Computed values

compound	system	method	remark	O 1s core-electron binding energy (CEBE) from the adsorbate-free substrate's vacuum level on a scale anchored to one measured line [eV]	O 1s binding energy shift relative to the substrate peak [eV]	O 1s CLS in the initial-state approximation, relative to the substrate peak [eV]	final-state relaxation term in BE(O 1s) − BE(substrate O 1s) [eV]
hydroxylated monoclinic HfO2(-111), with 2.3 terminal OH and 2.3 bridging OH per nm²	surface O atom (bonded to 3 Hf, and to Hf of the adsorbate; 1.3 Å below the adsorbate-free surface's top heavy atom) beside the adsorbed product of the step O-Hf(NEtMe)3* → O-Hf(NEtMe)(NMeCHMe)* + HNEtMe (earlier: Hf(NEtMe)4 binds at O-H and loses NEtMe as HNEtMe), coverage 0.76 per nm²	r2SCAN ΔSCF on r2SCAN+rVV10 geometries	its lab check passed, but had no case like this; the product may have lower forms	535.46	0.25	0.24	0.01